Computed values

| formula | case | method | remark | result |
|---|---|---|---|---|
| F-decorated O vacancy near the interface of amorphous HfO₂ on amorphous SiO₂ | 1.5 Å into the amorphous SiO2 from interface 1 | TASK | one site in one model; a metastable level in HSE06; the same calculation in HSE06 missed its lab check | transition level above valence band of amorphous HfO2 (+1/0) 4.50 eV; transition level above valence band of amorphous HfO2 (0/-1) 4.20 eV |
| H-decorated O vacancy near the interface of amorphous HfO₂ on amorphous Al₂O₃ | 0.1 Å into the amorphous Al2O3 from interface 1 | HISS | one site in one model; the passivant doesn't stay bonded at the defect; its depth differs with its charge; the same calculation in HSE06 missed its lab check | transition level above valence band of amorphous HfO2 (+3/+1) 4.05 eV |